AM05 gives the (11-20) surface of Rb4PtAs2 (space group R-3m) (14.5 Å film) a work function of 1.61 eV. HSE06 hybrid DFT gives Fe3Pt4Ni2 (100) (space group C2/m) (film thickness 11.8 Å) a density of states within about 0.2 eV of the Fermi level of 0.325 states/eV per atom and a spin polarisation near the Fermi level of -30.17 %. PET-OMat-S (machine-learned potential) gives Ta5Rh4Pd (space group P4/mmm) (remark: without LO-TO splitting) a highest zone-center phonon frequency of 183 cm⁻¹. HSE06 hybrid DFT predicts that Ti2WB2 (100) (space group P4/mbm) (film thickness 6.0 Å) has a density of states within about 0.2 eV of the Fermi level of 0.453 states/eV per atom.